Simulation summary

According to PET-MAD-S 1.6 (machine-learned potential), ordered Ta₈Al₀.₅Ga₀.₅ [No. 12] has an aggregate shear-wave velocity VS of 1.547 km/s and an elastic-constant Debye temperature TD of 199.6 K.